Crystal; Symmetry; Case; Theory; Remark; Result
MgLaPd2Ge2; P-3m1; (10-10) surface, 15.0 Å film; r2SCAN+SOC; -; work function φ 4.4 eV
tetragonal MoRh(110); P4/mmm; film 5.8 angstroms in thickness; r2SCAN+SOC; -; DOS within ~0.2 eV of EF 1.144 states/eV per atom
orthorhombic VCu3O6; Cmc21; -; PBEsol; -; "Voigt–Reuss–Hill shear modulus 27.64 GPa; Hill Young's modulus EH 70.11 GPa; largest atomic spin magnetic moment 0.550 μ_B; Poisson's ratio νH in the Hill approximation 0.268; speed of sound (longitudinal, polycrystalline) 4.417 km/s; vt (polycrystal) 2.486 km/s"
tetragonal Ca2Au3InAl4; P-4m2; N_i^{×}, 30-atom supercell, referenced to the pure elements; HSE06; doubtful: it includes the strain energy of another functional's geometry; ΔEf -0.1 eV
trigonal In4Ga4SiP5Sb2; P3m1; far configuration; optPBE-vdW; -; theoretical energy gap between occupied and unoccupied states 0.000 eV
rhombohedral Cd5HgTe6; R3; Vac_Te^{×} (site 3 of 4), 24 atoms per supercell; SCAN+rVV10; -; "theoretical widest DOS gap near the Fermi level EF 0.757 eV; theoretical energy gap between occupied and unoccupied states 0.757 eV"
HgMg2ZnTe4; Pmm2; -; PBEsol; -; bulk modulus K 41 GPa
orthorhombic Sc5Co2Ag; Fmmm; Vac_Ag^{×}, 32 atoms per supercell; r²SCAN; -; DOS within ~0.4 eV of EF 0.958 states/eV per atom
tetragonal Hf2Sb; I4/mmm; -; PET-OMat-S (machine-learned potential); -; E_form -0.4 eV atom⁻¹
MoSi2-type Ti2Pd; I4/mmm; -; TASK; -; DOS within ~0.4 eV of EF 0.607 states/eV per atom
tetragonal BaAl2Te4(100); P4/nbm; film 12.7 angstroms in thickness; BEEF-vdW; -; EA 3.8 eV
cubic cerium antimonide (CeSb); Fm-3m; (001) facet, film 15.7 angstroms in thickness; PBEsol; doubtful; surface formation energy 0.7 J/m²
cubic RbKMnF6; F-43m; Vac_Rb^{×}, 36-atom supercell, referenced to the pure elements; PBEsol; -; ΔEf 5.9 eV
trigonal K2AgCoH6(11-20); P-3m1; film 8.4 angstroms in thickness; BLYP; doubtful: it includes the strain energy of another functional's geometry; surface formation energy 0.3 J/m²
monoclinic MgSn3Zn4O8; Pm; F_O (site 8 of 8), 1-in-16 replacement; HSE06+D3(BJ); doubtful: it includes the strain energy of another functional's geometry; substitution energy E_sub 0.5 eV
MgLa2; Cmcm; (100) surface, 3.8 Å film; v2-sregTM; -; work function φ 3.0 eV
tetragonal FePtNi2; I-4m2; -; r²SCAN; -; "DOS within ~0.4 eV of EF 0.744 states/eV per atom; spin polarization near the Fermi level -61.77 %; Voigt–Reuss–Hill shear modulus 85.93 GPa; Hill Young's modulus EH 227.4 GPa; elastic constant C11 286.8 GPa; elastic constant C12 178.9 GPa"
monoclinic Si4C3Ge; Pm; C_Si^{×} (next to 3 C and 1 Ge), 32-atom supercell, referenced to the pure elements; PBEsol; doubtful: a reported test of magnetic order or of stability may not show what is said of it; ΔEf 1.9 eV
monoclinic Cu2HgGeS3Te(010); Cm; film 7.9 angstroms in thickness; rev-vdW-DF2; -; EA 4.5 eV
Ca2Pd3GaGe4; P-4m2; Cd substituting for Ga, 1 in 4; r²SCAN; -; "unit-cell parameter a 4.200 Å; lattice parameter c 10.79 Å; average nearest-neighbor distance at the 4-coordinate dopant site 2.678 Å; relative change in volume per atom 0.942 %"
tetragonal RbCaH2F; P4/mmm; Sb_Ca, 1-in-6 replacement; MACE-MPA-0 (machine-learned potential); -; substitution energy E_sub 4.1 eV
cubic ordered Mg0.75Hg0.25Te; P-43m; Se_Te, 1-in-16 replacement; SevenNet-l3i5+D3(BJ) (machine-learned potential); -; substitution energy E_sub -0.6 eV
monoclinic Pd5Ag2Bi; C2/m; Pd_Bi^{×}, 32 atoms per supercell; r²SCAN; -; DOS within ~0.4 eV of EF 0.609 states/eV per atom
monoclinic Bi3GaO6(001); P21/c; film 4.1 angstroms in thickness; PBEsol; doubtful: the cell's symmetry or starting geometry may have kept it from a lower structure; theoretical band-gap energy 1.6 eV